We ran HSE12 on zirconium rhodium copper silicide (ZrRhCuSi<sub>2</sub>) [I-4m2] and found that its calculated E<sub>gap</sub> is 0.00 eV.
We ran PBE0 on GaZn<sub>2</sub>SbSO<sub>5</sub> [P1] and found that its calculated E<sub>gap</sub> is 2.53 eV.
When HfTiAgCu intermetallic [P4mm] is calculated with HSE06, the calculated E<sub>gap</sub> is 0.00 eV.
We ran HSE06+D3 on Mg<sub>2</sub>Al<sub>2</sub>Te<sub>4</sub>Se [P-3m1] (+0.5% uniaxial strain along [1-100]) and found that its calculated E<sub>gap</sub> is 1.53 eV.
When W2Mo2S7Se [P3m1] is calculated with LDA, the calculated E<sub>gap</sub> is 0.68 eV.
When Na<sub>3</sub>In<sub>3</sub>SeS<sub>5</sub> [P31m] (at 0.5 GPa) is calculated with evGW0@r²SCAN, the calculated E<sub>gap</sub> is 3.20 eV.
When titanium tungsten boride (Ti<sub>2</sub>WB<sub>6</sub>) [R-3m] is calculated with HSE06, the calculated E<sub>gap</sub> is 0.00 eV.
When Ba<sub>4</sub>PO [P2/m] is calculated with HSE06, the calculated E<sub>gap</sub> is 0.00 eV.
When Ta2NbCN2 [Cm] is calculated with r²SCAN, the calculated E<sub>gap</sub> is 0.00 eV.
When SrCaO2 [R-3m] (-4.5% biaxial strain in the (11-20) plane) is calculated with mTASK, the calculated E<sub>gap</sub> is 5.26 eV.
We ran HISS on ZnPb<sub>3</sub>S<sub>2</sub>Se<sub>2</sub> [Pmm2] and found that its calculated E<sub>gap</sub> is 0.67 eV.
We ran HISS+SOC on BaZrAg intermetallic [P4/nmm] and found that its calculated E<sub>gap</sub> is 0.00 eV.
We ran mTASK on KBrCl2 [P63/mmc] (on the lattice of RbBrCl2) and found that its calculated E<sub>gap</sub> is 3.61 eV.
We ran HSEsol on SrCaZn intermetallic [P4/nmm] and found that its calculated E<sub>gap</sub> is 0.00 eV.
We ran GGA-PBEsol on Ag<sub>2</sub>CdGeCl<sub>6</sub> [R3] (on the lattice of Ag2PbGeCl6) and found that its calculated E<sub>gap</sub> is 2.35 eV.
Experimentally, unstrained SiC (4H, P63mc) has a band gap of 3.26 eV (300 K). When 4H-SiC [P63mc] (+1.5% shear strain between [0001] and [1-100]) is calculated with MGGAC, the calculated E<sub>gap</sub> is 2.95 eV.
When TaNbPt2Pd8 [C2/m] (+3% uniaxial strain along [100]) is calculated with HSEsol+SOC, the calculated E<sub>gap</sub> is 0.00 eV.
When scandium aluminum nitride (Sc<sub>2</sub>AlN<sub>3</sub>) [P-3m1] is calculated with sX-LDA, the calculated E<sub>gap</sub> is 1.21 eV.
We ran LDA on SBr [Aea2] (at 2 GPa) (remark: doubtful: it relaxed to a cell whose proportions differ from the given one's by over 8%) and found that its calculated E<sub>gap</sub> is 1.02 eV.
In experiments on KNa2Sb (Fm-3m), the band gap is 1.0 eV (cubic, AlCu2Mn type, p-type). We ran HSE06 on potassium sodium antimonide (KNa<sub>2</sub>Sb) [Fm-3m] and found that its calculated E<sub>gap</sub> is 1.39 eV.
When unstrained Li2O (Fm-3m) is measured, the band gap is 8.0 eV (single crystal). When anticotunnite lithium oxide (+2.4% biaxial strain in the (001) plane, other dimensions held) is calculated with PBE0, the calculated E<sub>gap</sub> is 7.82 eV.
When lutetium platinum phosphide (LuPtP) [P-6m2] is calculated with HSE06, the calculated E<sub>gap</sub> is 0.00 eV.
We ran HSE06 on YNiAuZn intermetallic [R3m] (+0.75% biaxial strain in the (0001) plane) and found that its calculated E<sub>gap</sub> is 0.00 eV.
When lanthanum yttrium iron silicide (La<sub>2</sub>YFe<sub>3</sub>Si<sub>6</sub>) [C2/m] (+3.38% shear strain between [100] and [010]) is calculated with r²SCAN+SOC, the calculated E<sub>gap</sub> is 0.00 eV.